- CoSi2 (space group Fm-3m), jump of one host Si atom into a neighboring Si vacancy, 2.66 Å jump with fractional vector 0, 0, 0.5: PBEsol + a wind-force scattering model (remark: the same calculation in r2SCAN missed its lab check; may depend on the cell's size; its sign is often wrong in transition metals) electron-wind coefficient K, the wind's effective charge times the resistivity (negative if pushed along the electron flow) (current along the jump) 297 μΩ cm
- gaseous CoHF⁺, triplet, cation of: fluorohydridocobalt: ωB97X-D3(BJ) Hirshfeld charge on the Co atom 0.98 e, Hirshfeld charge on the H atom 0.15 e, Hirshfeld charge on the F atom -0.12 e, Hirshfeld spin population on the Co atom 2.12, Hirshfeld spin population on the H atom -0.25, Hirshfeld spin population on the F atom 0.13